When Ni4Be3Si (space group R-3m) is calculated with G0W0@r²SCAN, the hot-electron lifetime at 2 eV (G0W0) is 5.6 fs, the electron IMFP at 2 eV (G0W0) is 6.3 nm, the electron IMFP at 5 eV (G0W0) is 1.98 nm, the hot-hole lifetime at 2 eV (G0W0) is 4.8 fs and the G0W0 hole inelastic mean free path at 2 eV is 0.8 nm.

When Bi2SeS2 (space group R-3m) is calculated with r²SCAN+rVV10, the mass density is 6.85 g/cm3, the energy relative to the most stable decomposition products is 42 meV/atom and the atomization energy per atom is 3.18 eV/atom.

We ran r2SCAN on NaAl5Ti2O12 (space group Pbam) and found that its B_0 is 174 GPa.

We ran r²SCAN+rVV10 on Lu7Ni2Te2 (space group Imm2) and found that its calculated bandgap energy is 0.00 eV.

When Re4As5S4 (space group F-43m) is calculated with r²SCAN, for the best-conducting or the mean polarisation, the interband onset energy (interband ε₂ = 1, best-conducting or average polarisation) is 0.39 eV.

We ran r²SCAN+rVV10 on BeSiAsP (space group Cc) and found that its mass density is 3.36 g/cm3, its energy relative to the most stable decomposition products is 3 meV/atom and its atomization energy per atom is 4.20 eV/atom.

When Ta2Te3 (space group C2/m) is calculated with vdW-DF-cx, the mass density is 9.65 g/cm3, the energy relative to the most stable decomposition products is -10 meV/atom and the density of states at the Fermi level is 0.47 per eV per atom.

We ran r²SCAN+rVV10 on Ti4GaC2 (space group P63/mmc) and found that its volume per atom is 13.3 Å³/atom.